Calculated properties

zinc telluride in F-43m, #216, substitutional cobalt on the zinc site (CoZn), overall spin moment 3 μB when the defect charge is 0, 2 μB when it is -1 by DD-r²SCAN → E(0/-1) - E_VBM 1.63 eV, E_CBM - E(0/-1) 0.86 eV
wurtzite GaN in P63mc, Mn on Ga's site next to interstitial H, net spin 3 μB at charge +2 and 4 μB at charge +1 by r2SCAN meta-GGA (remark: the pair isn't bound at some charges; this method missed its lab check) → E(+2/+1) - E_VBM 0.15 eV, E_CBM - E(+2/+1) 2.22 eV
anosovite-type tantalum(V) nitride, interstitial silver atom (Ag(i)) by r²SCAN with HSE06 band edges (remark: a lower state may be missing; less sure for a partly filled d or f shell; a charge may not be stable) → E(+3/+1) - E_VBM 0.17 eV, E_CBM - E(+3/+1) 2.10 eV
Sb interstitial in amorphous SiBCN with an H content of 8%, mean over the most stable site of each cell by r2SCAN meta-GGA (remark: not checked against measurements; the glass is a bond-switching model; the guest binds to a flaw of the glass in some cells; an electronic state is unsure; charge or spin leaves the guest in some cells) → E(+1/0) - E_VBM 0.67 eV
sapphire (alumina), fluorine–zinc complex (FO–ZnAl), ground-state configuration in each charge state by DD-r²SCAN (remark: not checked against measurements) → E(+1/0) - E_VBM 1.52 eV, dε(+1/0)/dP, referenced to the VBM -9 meV/GPa, pressure coefficient of the energy separation from the (+1/0) level up to the CBM 59 meV/GPa
paraguanajuatite (bismuth selenide), substitutional silicon on the selenium site (SiSe), Wyckoff 6c, CN = 3 (Bi), d_avg = 2.85 Å by DD-RSH-CAM (remark: spin-orbit coupling matters here, and is left out; this method missed its lab check) → E(+4/0) - E_VBM 0.51 eV, E_CBM - E(+4/0) 0.23 eV
amorphous Nb2O5 with one added Rh atom, mean over the most stable site of each cell by r2SCAN meta-GGA (remark: not checked against measurements; a learned potential made the glass) → E(+3/+1) - E_VBM 2.03 eV, E(+1/-1) - E_VBM 2.73 eV
isolated H adatom on an unsupported WSi2N4 monolayer by r²SCAN+rVV10 (remark: one charge is never the lowest in HSE06 (negative U); such values missed their lab check) → E(+1/0) - E_VBM 0.97 eV, E_CBM - E(+1/0) 1.28 eV, charge-state transition energy E(+1/0) on the absolute vacuum scale -4.25 eV, E(0/-1) - E_VBM 0.62 eV, E_CBM - E(0/-1) 1.63 eV, charge-state transition energy E(0/-1) on the absolute vacuum scale -4.60 eV
beta-gallium oxide, calcium–vacancy complex (CaGa–VO), with the Ga site 4-coordinated by O (⟨d⟩ = 1.84 Å) and the O site 3-coordinated by Ga (⟨d⟩ = 1.91 Å), net spin moment 1 μ_B at q = +2, 0 μ_B at q = +1, q = +1 metastable by r2SCAN meta-GGA (remark: one charge would lose its carrier to a band; this method missed its lab check) → E(+2/+1) - E_VBM -0.19 eV, E_CBM - E(+2/+1) 3.21 eV
MgZnSe2 in P-4m2, interstitial P, an ordered alloy by HSE06 hybrid DFT (remark: a lower state may be missing; the guest may have taken a host atom's site; the host's gap may be too narrow; this method missed its lab check) → E(+3/+1) - E_VBM 0.42 eV, E_CBM - E(+3/+1) 2.52 eV
zinc-blende InP in F-43m, Rh on In's site, in its lowest form at each charge by r2SCAN meta-GGA (remark: the spin is unsure) → E(+1/0) - E_VBM 0.39 eV, dε(+1/0)/dP, referenced to the VBM -4 meV/GPa, pressure coefficient of the energy separation from the (+1/0) level up to the CBM 90 meV/GPa
an adatom of Au on free-standing monolayer BiOCl by HSE06 hybrid DFT (remark: depends on the cell's size; the same atoms are lower as another defect; one charge is never the lowest in HSE06 (negative U); such values missed their lab check) → E(0/-1) - E_VBM 2.44 eV, E_CBM - E(0/-1) 1.33 eV, charge-state transition energy E(0/-1) on the absolute vacuum scale -5.74 eV
indium aluminum arsenide In3AlAs4 in P-43m, #215, substitutional lithium on the indium site (LiIn), ordered alloy by HSE06 hybrid DFT (remark: spin-orbit coupling matters here, and is left out; may be too deep; a charge may not be stable) → E(0/-1) - E_VBM 0.22 eV, E_CBM - E(0/-1) 0.82 eV, E(-1/-2) - E_VBM 0.39 eV, E_CBM - E(-1/-2) 0.64 eV
Co on Hf's site in free-standing monolayer 1T-HfSe2 by dielectric-dependent range-separated hybrid r²SCAN (remark: such values missed their lab check) → E(-1/-2) - E_VBM 1.11 eV, E_CBM - E(-1/-2) 0.95 eV, charge-state transition energy E(-1/-2) on the absolute vacuum scale -5.38 eV
C-type scandium oxide, substitutional platinum on the scandium site (PtSc), Wyckoff 24d, CN = 6 (O), d_avg = 2.12 Å by G0W0@r²SCAN + r²SCAN relaxation energies (remark: spin-orbit coupling matters here, and is left out; less sure for a partly filled d or f shell; the host's gap may be too narrow; not converged with the cell's size; not checked against measurements) → E(+2/+1) - E_VBM 0.88 eV, E(-1/-3) - E_VBM 4.40 eV
amorphous ZrO2 with one added Ir atom, mean over the most stable site of each cell by HSE06 on r²SCAN geometries (remark: not checked against measurements; a learned potential made the glass) → E(+3/+1) - E_VBM 2.83 eV, E(+1/-1) - E_VBM 3.54 eV
cubic gallium arsenide, gallium–oxygen complex (GaAs–OAs), ground-state configuration in each charge state by r2SCAN meta-GGA (remark: the spin is unsure) → E(+1/0) - E_VBM 0.10 eV, dε(+1/0)/dP, referenced to the VBM -5 meV/GPa, pressure coefficient of the energy separation from the (+1/0) level up to the CBM 116 meV/GPa
Al8As7Sb in F-43m, #216, substitutional chlorine on the arsenic site (ClAs), ordered alloy, 24g site, 4 Al neighbours at a mean 2.47 Å by DD-RSH-CAM → E(+2/0) - E_VBM 0.96 eV, E_CBM - E(+2/0) 0.82 eV
3R-MoS2 in R3m, Ge on S's site, on the 3a site with 3 Mo neighbours at a mean 2.40 Å by HSE06 hybrid DFT (remark: not converged with the cell's size) → E(0/-1) - E_VBM 0.11 eV
diamond cubic silicon, gold–silicon complex (Au(Si)–Si(i)), overall spin moment 0 μB when the defect charge is +1, 1 μB when it is 0 by HSE06 hybrid DFT (remark: it has rearranged away from the named sites; one charge is never the lowest (negative U)) → E(+1/0) - E_VBM 0.96 eV, E_CBM - E(+1/0) 0.18 eV
w-aluminum nitride, hafnium–nitrogen complex (Hf(Al)–N(i)), ground-state configuration in each charge state by HSE06 hybrid DFT (remark: not checked against measurements) → E(+1/0) - E_VBM 1.83 eV, dε(+1/0)/dP, referenced to the VBM -3 meV/GPa, pressure coefficient of the energy separation from the (+1/0) level up to the CBM 47 meV/GPa
magnesium zinc oxide MgZnO2 in Pmc21, #26, substitutional niobium on the zinc site (NbZn), ordered alloy by r²SCAN with HSE06 band edges (remark: less sure for a partly filled d or f shell; an unsure finite-size correction; the host's gap may be too narrow) → E(+3/+2) - E_VBM 2.28 eV, E_CBM - E(+3/+2) 1.58 eV, E(+2/+1) - E_VBM 3.33 eV, E_CBM - E(+2/+1) 0.54 eV
HZO in P-1, #2, substitutional cobalt on the zirconium site (CoZr), ordered alloy by r²SCAN with HSE06 band edges (remark: less sure for a partly filled d or f shell; the host's gap may be too narrow; this method missed its lab check) → E(+1/0) - E_VBM 0.88 eV, E_CBM - E(+1/0) 4.50 eV, E(0/-1) - E_VBM 1.33 eV, E_CBM - E(0/-1) 4.05 eV, E(-1/-2) - E_VBM 2.40 eV, E_CBM - E(-1/-2) 2.98 eV
baddeleyite (zirconia), substitutional molybdenum on the zirconium site (MoZr), ground-state configuration in each charge state by DD-r²SCAN (remark: not checked against measurements) → E(+2/+1) - E_VBM 2.36 eV, dε(+2/+1)/dP, referenced to the VBM 5 meV/GPa, pressure coefficient of the energy separation from the (+2/+1) level up to the CBM -3 meV/GPa